DFT results

Crystal  System  Functional  Remark  Result
reaction AlH2(N(CH3)3)* → AlH(N(CH3)3)* + H* on Al-terminated γ-TiAl(110)  -  r2SCAN+rVV10//rev-vdW-DF2  this method puts whole depositions too far uphill; the slab's lower magnetic state isn't used  reaction energy (each species adsorbed separately) -0.27 eV
amorphous SiO2 with 4.1 OH per nm²  reaction O-[C3H9Si]* + Si2Cl6 → O-Si(SiCl3)Cl2* + [C3H9Si]Cl at a full inhibitor layer of (dimethylamino)trimethylsilane (bound by SiMe3(NMe2) + H* → SiC3H9* + C2H7N; 2.8 per nm²), 1.45 nm² cell  r2SCAN+rVV10  not checked against measurements; one patch of a glass that a learned potential made; the slab has a lower form  reaction energy (from the separated reactants to the adsorbed products) -0.18 eV; reaction energy (from the separated reactants to the separated products) 0.00 eV
loss of one O atom from adsorbed OC(O)C(O)CC(O)O to the Cu(111) surface, leaving OC(O)CC(O)CO* and O*  -  rev-vdW-DF2  not checked against measurements  reaction energy (each species adsorbed separately) 0.91 eV
Ir(CH2CHCH2)(CH2CHCH)* → Ir(CH2CHCH2)* + CH2CHCH* on Ir(211)  -  rev-vdW-DF2  this method puts whole depositions too far uphill  reaction energy (each species adsorbed separately) -0.39 eV
the reaction SiH3SiH* → SiH3* + SiH* on Si-terminated Mo3Si(110)  -  r2SCAN+rVV10//rev-vdW-DF2  not checked against measurements; an adsorbate has partly split  reaction energy (each species adsorbed separately) -0.20 eV
clean (0001) surface of ruthenium  reaction [C2H2N3]H* + HfCp(NMe2)3 → [C2H2N3]Hf(C5H5)(NMe2)2* + HNMe2 (HfCp(NMe2)3 = (cyclopentadienyl)tris(dimethylamido)hafnium) at a full inhibitor layer of 1,2,4-triazole (bound by triazole → C2H3N3*; 3.8 per nm²), less one molecule per cell,, 1.57 nm² cell  optB88-vdW//r2SCAN+rVV10  not checked against measurements; the separated products may be too high  reaction energy (from the separated reactants to the separated products) -0.35 eV
reaction Me-amd* → CH3CNCH3* + CH3N* on Al-terminated θ-CuAl2(001)  Me-amd: N,N'-dimethylacetamidinate  RPBE//rev-vdW-DF2  not checked against measurements  reaction energy (each species adsorbed separately) -0.42 eV
clean (111) surface of platinum  reaction MoO2Cl2 → MoO2Cl* + Cl* at a full inhibitor layer of (dimethylamino)trimethylsilane (bound by SiMe3(NMe2) → SiC5H14N* + ½ H2; 1.8 per nm²), less one molecule per cell,, 1.67 nm² cell  r2SCAN+rVV10  not checked against measurements  reaction energy (from the separated reactants to the adsorbed products) -2.24 eV
reaction cyclo[CH(SiI)CHCHCHCH]* → cyclo[CH(Si)CHCHCHCH]* + I* on Si-terminated CoSi2(111)  -  optB88-vdW//rev-vdW-DF2  not checked against measurements  reaction energy (each species adsorbed separately) -0.22 eV
RuCl4(a) → RuCl3(a) + Cl(a) on the (110) face of CsCl-prototype RuSi terminated by both Ru and Si  -  r2SCAN+rVV10//rev-vdW-DF2  this method puts whole depositions too far uphill; may be bound too weakly, as this method favours another spin  reaction energy (each species adsorbed separately) 0.07 eV
Cl atom transfer from adsorbed AlCl3F to the Al-terminated RuAl(100) surface, leaving AlCl2F*  -  r2SCAN+rVV10//rev-vdW-DF2  this method puts whole depositions too far uphill  reaction energy (each species adsorbed separately) 0.13 eV
the reaction AlH(CH3)F* → AlHF* + CH3* on Al-terminated Al3Ta(110)  -  r2SCAN+rVV10//rev-vdW-DF2  this method puts whole depositions too far uphill  reaction energy (each species adsorbed separately) 0.92 eV